| formula | space group | system | theory | result |
|---|---|---|---|---|
| Cs2NaBiI6 | P4/mmm | P4/mmm chemical order, 33% hetero-pairs | HSE06 | calculated energy band gap 0.8 eV |
| ordered Ge0.5Si2.5N4 | I-4 | uniaxially strained by +1.5% along [110] | LDA | calculated smallest direct gap 3.749 eV |